Calculated properties

A niobium-for-silver substitution (site 2 of 2) in Ag₃AsS₄ (silver tetrathioarsenate) in Pmn2₁ (1 in 12) was studied in PET-OMAD-S (machine-learned potential), where its ΔE_sub equals -1.68 eV.
Sn substituting for Ru in B20 RuGe in P213 (1 in 16) was studied in GGA-PBEsol (remark: doubtful), where its ΔE_sub equals 2.27 eV.
Within MACE-MPA-0 (machine-learned potential), an iodine-for-sulfur substitution in SnS₂ (tin(IV) sulfide) in Fd3̄m (1 in 32) is found to have a ΔE_sub of 0.28 eV.
Within optPBE-vdW, a copper-for-silver substitution in Au₅Ag in P4/mmm (1 in 4) is found to have a ΔE_sub of 0.19 eV.
Within GGA-PBEsol, a lead-for-strontium substitution (10-fold site) in Sr₄OCl₆ (strontium oxide chloride) in P6₃mc (1 in 16) is found to have a ΔE_sub of 3.93 eV.
A calcium-for-barium substitution (site 1 of 2) in 4H-barium ruthenium trioxide in P6₃/mmc (1 in 8) was studied in BEEF-vdW (remark: doubtful: it includes the strain energy of another functional's geometry), where its ΔE_sub equals 0.77 eV.
Within r²SCAN, a sulfur-for-phosphorus substitution in Ti₄CP₂N in P3̄m1 (1 in 8) is found to have a ΔE_sub of -1.13 eV.
Within DFT-LDA, a germanium-for-silicon substitution (5-fold site) in La₂VIr₄Si₃ in P4̄m2 (1 in 9) (remark: doubtful: it includes the strain energy of another functional's geometry) is found to have a ΔE_sub of 0.68 eV.
Br substituting for Te in stannite Cu2HgSiTe4 in I-42m (1 in 16) was studied in r²SCAN (remark: doubtful), where its ΔE_sub equals 0.41 eV.
Within DFT-LDA, a lead-for-antimony substitution (site 1 of 2) in Zr₂TiNi₄Sb₄ in I4̄2m (1 in 12) (remark: doubtful: it includes the strain energy of another functional's geometry) is found to have a ΔE_sub of 1.41 eV.
Hg substituting for Ga (site 2 of 2) in In3Ga2P4As in Cm (1 in 6) was studied in r2SCAN+SOC (remark: doubtful: it includes the strain energy of another functional's geometry), where its ΔE_sub equals 1.66 eV.
A manganese-for-tantalum substitution in C14 TaCo₂ in P6₃/mmc (1 in 12) was studied in r2SCAN+rVV10, where its ΔE_sub equals -0.36 eV.
Within HSE, Sb substituting for Te (site 3 of 3) in a sheet of HfZr2Se3Te3 (1 in 9) (remark: doubtful: it includes the strain energy of another functional's geometry) is found to have a ΔE_sub of 1.70 eV.
Within HSE, Hf substituting for La in La4AgGa in P4/mcc (1 in 16) is found to have a ΔE_sub of 0.94 eV.
Within r2SCAN+rVV10, a chlorine-for-tellurium substitution (3-fold site) in In₃Te₄ in R3̄m (1 in 16) (remark: doubtful) is found to have a ΔE_sub of -1.16 eV.
Within r²SCAN, a nickel-for-cobalt substitution in TiCoSi in P6̄2m (1 in 9) is found to have a ΔE_sub of -0.25 eV.
Within HSE, a tungsten-for-vanadium substitution in V₂MoB₆ in P6/mmm (1 in 6) (remark: doubtful: it includes the strain energy of another functional's geometry) is found to have a ΔE_sub of 2.23 eV.
Li substituting for Al in AgAlTe2 in I-42d (1 in 8) was studied in MACE-MPA-0 (machine-learned potential), where its ΔE_sub equals 0.01 eV.
Within MACE-MPA-0 (machine-learned potential), a titanium-for-hafnium substitution (site 2 of 2) in SrHf₃As₄ in P6₃/mmc (1 in 18) is found to have a ΔE_sub of 0.42 eV.
Within GGA-PBEsol, a platinum-for-rhodium substitution (site 3 of 3) in Y₄Rh₃Pd in P4/mmm (1 in 12) is found to have a ΔE_sub of -0.70 eV.
Within LAK, a niobium-for-titanium substitution in half-Heusler TiPtGe (1 in 8) (remark: doubtful: it includes the strain energy of another functional's geometry) is found to have a ΔE_sub of 1.63 eV.
Within r²SCAN, Ga substituting for Zn in Cu2ZnSiSe4 in I-42m (1 in 4) is found to have a ΔE_sub of 1.20 eV.
Within N12, a lutetium-for-gold substitution (next to 10 Au and 2 Sn) in ζ′-Au₅Sn (1 in 20) (remark: doubtful: it includes the strain energy of another functional's geometry) is found to have a ΔE_sub of -1.78 eV.
Within rVV10, a zinc-for-gallium substitution in GaAlTe₂ in P6̄m2 (1 in 8) (remark: doubtful) is found to have a ΔE_sub of 0.20 eV.
Ni substituting for Si in TiSi2 in P3212 (1 in 18) was studied in MS0 (remark: doubtful: it includes the strain energy of another functional's geometry), where its ΔE_sub equals 1.14 eV.
Within HSE06+D3(BJ), a chlorine-for-sulfur substitution (site 3 of 3) in HfSn₃S₃Se₅ in P3m1 (1 in 9) (remark: doubtful: it includes the strain energy of another functional's geometry) is found to have a ΔE_sub of 0.13 eV.
Within r²SCAN, Ta substituting for Zr in Zr2Co3Si4 in P21/c (1 in 8) (remark: doubtful: it includes the strain energy of another functional's geometry) is found to have a ΔE_sub of 0.91 eV.
Within GGA-PBEsol, an indium-for-silicon substitution in Mg₂GeSiN₄ in Pmn2₁ (1 in 4) is found to have a ΔE_sub of 5.23 eV.
Within HSE, a tin-for-bismuth substitution in LiBaBi in P6₃/mmc (1 in 8) (remark: doubtful: it includes the strain energy of another functional's geometry) is found to have a ΔE_sub of 1.74 eV.
Ge substituting for Si in AgCuZnSiTe4 in I-4 (1 in 4) was studied in HSE (remark: doubtful: it includes the strain energy of another functional's geometry), where its ΔE_sub equals 0.06 eV.
Within r²SCAN, a zirconium-for-niobium substitution in Nb₃In in Pm3̄n (1 in 24) is found to have a ΔE_sub of -0.23 eV.
An iron-for-copper substitution in ScCoCuSn in F4̄3m (1 in 8) was studied in r2SCAN+rVV10, where its ΔE_sub equals 0.33 eV.